Calculated properties

bixbyite In₂O₃ (space group Ia3̄, no. 206), Zn_In-V_In, on the In site with 6 O neighbours at a mean 2.18 Å and the In site with 6 O neighbours at a mean 2.19 Å, net spin 3 μB at charge +1 and 2 μB at charge 0 by r2SCAN (remark: the same atoms are lower as another defect; the spin is unsure; such values missed their lab check) → reorganization energy in charge state +1, from the optimized geometry of charge state 0 0.37 eV, Huang–Rhys factor in charge state +1, starting from the geometry of charge state 0 9.3, ħω_eff, charge state q = +1, along the +1/0 configuration coordinate 25 meV, reorganization energy in charge state 0, from the optimized geometry of charge state +1 0.43 eV, Huang–Rhys factor in charge state 0, starting from the geometry of charge state +1 11, ħω_eff, charge state q = 0, along the +1/0 configuration coordinate 27 meV
diamond cubic Si (space group Fd3̄m, no. 227), B_Si-Siᵢ, net spin 1 μB at charge 0 and 0 μB at charge -1 by HISS (remark: one charge is never the lowest (negative U); such values missed their lab check) → reorganization energy in charge state 0, from the optimized geometry of charge state -1 0.29 eV, Huang–Rhys factor in charge state 0, starting from the geometry of charge state -1 13, ħω_eff, charge state q = 0, along the 0/-1 configuration coordinate 23 meV, reorganization energy in charge state -1, from the optimized geometry of charge state 0 0.27 eV, Huang–Rhys factor in charge state -1, starting from the geometry of charge state 0 12, ħω_eff, charge state q = -1, along the 0/-1 configuration coordinate 22 meV
diamond-cubic Ge (space group Fd-3m), B on Ge's site next to a vacancy of Ge, net spin 1 μB at charge -2 and 0 μB at charge -3 by DD-r²SCAN (remark: the pair isn't bound at some charges; less sure for a partly filled level; depends on the cell's size; such values missed their lab check) → reorganization energy in charge state -2, from the optimized geometry of charge state -3 0.05 eV, Huang–Rhys factor in charge state -2, starting from the geometry of charge state -3 3.8, ħω_eff, charge state q = -2, along the -2/-3 configuration coordinate 13 meV, reorganization energy in charge state -3, from the optimized geometry of charge state -2 0.06 eV, Huang–Rhys factor in charge state -3, starting from the geometry of charge state -2 4.1, ħω_eff, charge state q = -3, along the -2/-3 configuration coordinate 14 meV
anatase TiO₂, V_Ti center, net spin 0 μB at charge -2 and 1 μB at charge -3, in a metastable form at charge -2 by HISS (remark: one charge is never the lowest (negative U); a lower electronic state was found; from an extrapolated curve; such values missed their lab check) → reorganization energy in charge state -3, from the optimized geometry of charge state -2 4.95 eV
wurtzite GaN (space group P6₃mc, no. 186), Al_Ga-V_Ga, net spin 2 μB at charge +1 and 3 μB at charge 0, in a metastable form at charge +1 by r2SCAN (remark: may be a broken-symmetry spin state; the spin is unsure; such values missed their lab check) → reorganization energy in charge state +1, from the optimized geometry of charge state 0 0.29 eV, Huang–Rhys factor in charge state +1, starting from the geometry of charge state 0 6.3, ħω_eff, charge state q = +1, along the +1/0 configuration coordinate 31 meV, reorganization energy in charge state 0, from the optimized geometry of charge state +1 0.30 eV, Huang–Rhys factor in charge state 0, starting from the geometry of charge state +1 6.6, ħω_eff, charge state q = 0, along the +1/0 configuration coordinate 31 meV
4H-SiC, B_C-V_Si, on the hexagonal site of Si and the quasi-cubic site of C, net spin 1 μB at charge +2 and 0 μB at charge +1, in a metastable form at charge +1 by HISS (remark: it has rearranged away from the named sites; a lower state was found; one charge is never the lowest (negative U); the same atoms are lower as another defect; such values missed their lab check) → reorganization energy in charge state +2, from the optimized geometry of charge state +1 0.41 eV, Huang–Rhys factor in charge state +2, starting from the geometry of charge state +1 6.2, ħω_eff, charge state q = +2, along the +2/+1 configuration coordinate 59 meV, reorganization energy in charge state +1, from the optimized geometry of charge state +2 0.47 eV, Huang–Rhys factor in charge state +1, starting from the geometry of charge state +2 6.9, ħω_eff, charge state q = +1, along the +2/+1 configuration coordinate 61 meV
monoclinic HfO2 (space group P21/c), vacancy of Hf next to interstitial H, net spin 0 μB at charge -1 and 1 μB at charge -2, in a metastable form at charge -2 by DD-r²SCAN (remark: one charge is never the lowest (negative U); such values missed their lab check) → reorganization energy in charge state -2, from the optimized geometry of charge state -1 4.33 eV
zinc-blende SiGe, Hᵢ-Oᵢ, an ordered alloy, net spin 1 μB at charge 0 and 0 μB at charge -1 by HISS (remark: one charge is never the lowest (negative U); such values missed their lab check) → reorganization energy in charge state 0, from the optimized geometry of charge state -1 0.47 eV, Huang–Rhys factor in charge state 0, starting from the geometry of charge state -1 27, ħω_eff, charge state q = 0, along the 0/-1 configuration coordinate 17 meV, reorganization energy in charge state -1, from the optimized geometry of charge state 0 0.52 eV, Huang–Rhys factor in charge state -1, starting from the geometry of charge state 0 22, ħω_eff, charge state q = -1, along the 0/-1 configuration coordinate 24 meV
monoclinic ZrO₂, Ni_Zr center, net spin 1 μB at charge +1 and 2 μB at charge 0 by r2SCAN (remark: the same atoms are lower as another defect; the spin is unsure; a lower electronic state was found; such values missed their lab check) → reorganization energy in charge state +1, from the optimized geometry of charge state 0 0.82 eV, Huang–Rhys factor in charge state +1, starting from the geometry of charge state 0 15, ħω_eff, charge state q = +1, along the +1/0 configuration coordinate 45 meV, reorganization energy in charge state 0, from the optimized geometry of charge state +1 0.96 eV, Huang–Rhys factor in charge state 0, starting from the geometry of charge state +1 20, ħω_eff, charge state q = 0, along the +1/0 configuration coordinate 42 meV
alpha-Al₂O₃ (space group R3̄c, no. 167), Sn_Al center, net spin 0 μB at charge +1 and 1 μB at charge 0 by HSE06 (remark: one charge is never the lowest (negative U); such values missed their lab check) → reorganization energy in charge state +1, from the optimized geometry of charge state 0 1.80 eV, Huang–Rhys factor in charge state +1, starting from the geometry of charge state 0 35, ħω_eff, charge state q = +1, along the +1/0 configuration coordinate 44 meV, reorganization energy in charge state 0, from the optimized geometry of charge state +1 1.77 eV, Huang–Rhys factor in charge state 0, starting from the geometry of charge state +1 35, ħω_eff, charge state q = 0, along the +1/0 configuration coordinate 44 meV
periclase (MgO), Nb_Mg center, net spin 1 μB at charge +2 and 2 μB at charge +1 by HSE06 (remark: such values missed their lab check) → reorganization energy in charge state +2, from the optimized geometry of charge state +1 1.26 eV, Huang–Rhys factor in charge state +2, starting from the geometry of charge state +1 15, ħω_eff, charge state q = +2, along the +2/+1 configuration coordinate 80 meV, reorganization energy in charge state +1, from the optimized geometry of charge state +2 1.29 eV, Huang–Rhys factor in charge state +1, starting from the geometry of charge state +2 16, ħω_eff, charge state q = +1, along the +2/+1 configuration coordinate 78 meV
hexagonal CdSe, As_Se center by HSE06 (remark: unreliable, as a larger cell changes the relaxation energy greatly; not checked against measurements) → dFC (electron capture, initial charge state 0) 0.34 eV
β-Si₃N₄ (space group P6₃/m, no. 176), P_Si-Oᵢ, net spin 1 μB at charge -2 and 0 μB at charge -3, in a metastable form at charge -3 by r2SCAN (remark: one charge is never the lowest (negative U); such values missed their lab check) → reorganization energy in charge state -2, from the optimized geometry of charge state -3 1.66 eV, reorganization energy in charge state -3, from the optimized geometry of charge state -2 2.19 eV
zinc-blende GaAs (space group F4̄3m, no. 216), C_As-V_Ga, net spin 0 μB at charge 0 and 1 μB at charge -1, in a metastable form at charge -1 by HSE06 (remark: the same atoms are lower as another defect; the pair isn't bound at some charges; such values missed their lab check) → reorganization energy in charge state 0, from the optimized geometry of charge state -1 0.39 eV, reorganization energy in charge state -1, from the optimized geometry of charge state 0 0.48 eV
rutile SnO₂, Rh_Sn center, net spin 2 μB at charge +1 and 1 μB at charge 0 by r2SCAN (remark: such values missed their lab check) → reorganization energy in charge state +1, from the optimized geometry of charge state 0 0.55 eV, Huang–Rhys factor in charge state +1, starting from the geometry of charge state 0 10, ħω_eff, charge state q = +1, along the +1/0 configuration coordinate 42 meV, reorganization energy in charge state 0, from the optimized geometry of charge state +1 0.57 eV, Huang–Rhys factor in charge state 0, starting from the geometry of charge state +1 10, ħω_eff, charge state q = 0, along the +1/0 configuration coordinate 43 meV
cubic Y₂O₃, Al_Y center, on the Y site with 6 O neighbours at a mean 2.28 Å, net spin 0 μB at charge 0 and 1 μB at charge -1 by HSE06 (remark: from an extrapolated curve; such values missed their lab check) → reorganization energy in charge state -1, from the optimized geometry of charge state 0 1.02 eV, Huang–Rhys factor in charge state -1, starting from the geometry of charge state 0 26
zinc-blende AlAs (space group F-43m), Ti on Al's site, net spin 0 μB at charge +1 and 1 μB at charge 0 by HISS (remark: such values missed their lab check) → reorganization energy in charge state +1, from the optimized geometry of charge state 0 0.21 eV, Huang–Rhys factor in charge state +1, starting from the geometry of charge state 0 7.6, ħω_eff, charge state q = +1, along the +1/0 configuration coordinate 26 meV, reorganization energy in charge state 0, from the optimized geometry of charge state +1 0.22 eV, Huang–Rhys factor in charge state 0, starting from the geometry of charge state +1 7.7, ħω_eff, charge state q = 0, along the +1/0 configuration coordinate 27 meV
wurtzite AlN, Mg_Al-V_Al, net spin 2 μB at charge 0 and 3 μB at charge -1 by DD-r²SCAN (remark: the spin is unsure; may be a broken-symmetry spin state; such values missed their lab check) → reorganization energy in charge state 0, from the optimized geometry of charge state -1 0.73 eV, Huang–Rhys factor in charge state 0, starting from the geometry of charge state -1 11, ħω_eff, charge state q = 0, along the 0/-1 configuration coordinate 55 meV, reorganization energy in charge state -1, from the optimized geometry of charge state 0 0.54 eV, Huang–Rhys factor in charge state -1, starting from the geometry of charge state 0 8.3, ħω_eff, charge state q = -1, along the 0/-1 configuration coordinate 51 meV
tetragonal TiSrO₃ (space group I4/mcm, no. 140), Cd_Ti center, net spin 1 μB at charge +1 and 0 μB at charge 0, in a metastable form at charge 0 by r2SCAN (remark: one charge would lose its carrier to a band; depends on the cell's size; may include a distortion of the host itself; from an extrapolated curve; such values missed their lab check) → reorganization energy in charge state +1, from the optimized geometry of charge state 0 0.64 eV, Huang–Rhys factor in charge state +1, starting from the geometry of charge state 0 19
α-quartz SiO₂ (space group P3₂21, no. 154), S_O-Zr_Si, net spin 1 μB at charge +3 and 0 μB at charge +2, in a metastable form at charge +2 by r2SCAN (remark: it has rearranged away from the named sites; an unsure charge correction; from an extrapolated curve; such values missed their lab check) → reorganization energy in charge state +3, from the optimized geometry of charge state +2 1.68 eV
ZrHfO₄ (space group Pc, no. 7), Nᵢ center, net spin 0 μB at charge +3 and 1 μB at charge +2, in a metastable form at charge +3 by DD-r²SCAN (remark: such values missed their lab check) → reorganization energy in charge state +3, from the optimized geometry of charge state +2 1.47 eV, Huang–Rhys factor in charge state +3, starting from the geometry of charge state +2 37, ħω_eff, charge state q = +3, along the +3/+2 configuration coordinate 36 meV, reorganization energy in charge state +2, from the optimized geometry of charge state +3 1.46 eV, Huang–Rhys factor in charge state +2, starting from the geometry of charge state +3 32, ħω_eff, charge state q = +2, along the +3/+2 configuration coordinate 41 meV
α-quartz GeO₂, S_O center, net spin 0 μB at charge +2 and 1 μB at charge +1, in a metastable form at charge +2 by r2SCAN (remark: the same atoms are lower as another defect; such values missed their lab check) → reorganization energy in charge state +1, from the optimized geometry of charge state +2 2.98 eV
fluorite CaF₂, Na_Ca center, net spin 2 μB at charge +1 and 1 μB at charge 0 by HISS (remark: from an extrapolated curve; such values missed their lab check) → reorganization energy in charge state +1, from the optimized geometry of charge state 0 2.63 eV, Huang–Rhys factor in charge state +1, starting from the geometry of charge state 0 56
beta-Ga2O3 (space group C2/m), S on O's site, on the O site with 3 Ga neighbours at a mean 1.91 Å, net spin 0 μB at charge +4 and 1 μB at charge +3, in a metastable form at charge +4 by HSE06 (remark: it has rearranged away from the named sites; the same atoms are lower as another defect; a lower electronic state was found; one charge is never the lowest (negative U); such values missed their lab check) → reorganization energy in charge state +4, from the optimized geometry of charge state +3 3.09 eV
zinc-blende InP (space group F-43m), Ni on In's site, net spin 3 μB at charge 0 and 2 μB at charge -1 by DD-r²SCAN (remark: such values missed their lab check) → reorganization energy in charge state 0, from the optimized geometry of charge state -1 0.17 eV, Huang–Rhys factor in charge state 0, starting from the geometry of charge state -1 9.3, ħω_eff, charge state q = 0, along the 0/-1 configuration coordinate 16 meV, reorganization energy in charge state -1, from the optimized geometry of charge state 0 0.18 eV, Huang–Rhys factor in charge state -1, starting from the geometry of charge state 0 9.6, ħω_eff, charge state q = -1, along the 0/-1 configuration coordinate 17 meV
zinc-blende GaP (space group F-43m), As on Ga's site, net spin 0 μB at charge +2 and 1 μB at charge +1 by r2SCAN (remark: the same atoms are lower as another defect; such values missed their lab check) → reorganization energy in charge state +2, from the optimized geometry of charge state +1 0.21 eV, Huang–Rhys factor in charge state +2, starting from the geometry of charge state +1 7.0, ħω_eff, charge state q = +2, along the +2/+1 configuration coordinate 29 meV, reorganization energy in charge state +1, from the optimized geometry of charge state +2 0.23 eV, Huang–Rhys factor in charge state +1, starting from the geometry of charge state +2 7.5, ħω_eff, charge state q = +1, along the +2/+1 configuration coordinate 29 meV